Computed values

[ωB97M-V/SMD//B3LYP-D4] aqueous cleavage of the Ga-O bond of Ga(OH)2(H2O)-OIn(OH)2(H2O) (a cluster model of an oxide of In, Ga, Zn or Sn, such as IGZO or ITO) by F⁻, 3 extra explicit H2O, [etchant] = 1 M, incoming ligand coordinates to the metal first (remark: this method missed its lab check; includes the metal's uptake of water; the metal may hold too few waters; forms with a further bridge, which can be much lower, were left out): relative electronic energy of the pre-reactive complex (separated reactants set to zero) = -112.0 kJ/mol, ΔE‡_el (separated reactants → TS1, Ga-F bond formation) = -88.0 kJ/mol, electronic energy of the intermediate (bond intact, new non-water ligand on the metal) relative to separated reactants = -108.5 kJ/mol, TS2 electronic energy (Ga-O bond breaks, vs. free reactants) = -86.7 kJ/mol, Eel(product complex) − Eel(separated reactants) = -93.0 kJ/mol
[ωB97M-V/SMD//B3LYP-D4] Si–N bond cleavage in Si(NH₂)F₂-NH₂ (silicon nitride cluster model) via acid hydrolysis with aqueous H₃O⁺, associative pathway, 3 additional explicit waters, etchant concentration 1 mol/L (remark: this method missed its lab check): relative electronic energy of the pre-reactive complex (separated reactants set to zero) = -35.7 kJ/mol, electronic energy of formation of the first intermediate (adduct) from the isolated reactants = -91.5 kJ/mol, ΔE_elec of the H-transfer transition state TS2 vs. separated reactants = -80.8 kJ/mol, electronic energy ΔE of intermediate 2 (adduct) referenced to the free reactants = -102.3 kJ/mol, electronic energy of adduct INT3 minus the sum of the electronic energies of the isolated reactants = -102.6 kJ/mol, electronic energy change from the separated reactants to transition state 3 (hydrogen transfer) = -99.7 kJ/mol
[ωB97M-V/SMD//B3LYP-D4] the aqueous cleavage of the Si-H bond of SiH(SiH3)2-H (a cluster model of silicon) by HF2⁻, 4 further explicit waters, etchant at 1 mol/L, associative path (remark: this method missed its lab check): relative electronic energy of the pre-reactive complex (separated reactants set to zero) = -20.0 kJ/mol, ΔE‡_el (separated reactants → TS1, Si-F bond formation) = 20.0 kJ/mol, electronic energy change on forming the intermediate adduct from the isolated reactants = 13.3 kJ/mol, electronic energy of TS2 (Si–H bond cleavage and H transfer) relative to separated reactants = 27.2 kJ/mol, Eel(product complex) − Eel(separated reactants) = -72.8 kJ/mol
[ωB97M-V/SMD//B3LYP-D4] aqueous cleavage of the Si-O bond of SiF2-O in the ring SiF2O(SiH2O)4 (a cluster model of SiO2) by HF2⁻, associative pathway, 3 additional explicit waters, etchant concentration 1 mol/L (remark: this method missed its lab check): relative electronic energy of the pre-reactive complex (separated reactants set to zero) = -41.5 kJ/mol, ΔE‡_el (separated reactants → TS1, Si-F bond formation) = -41.4 kJ/mol, electronic energy of formation of the first intermediate (adduct) from the isolated reactants = -79.7 kJ/mol, electronic energy of the second transition state relative to the separated reactants (Si-F forms and H transfer) = -60.3 kJ/mol, electronic energy ΔE of intermediate 2 (adduct) referenced to the free reactants = -97.1 kJ/mol, electronic energy change from the separated reactants to transition state 3 (hydrogen transfer) = -97.3 kJ/mol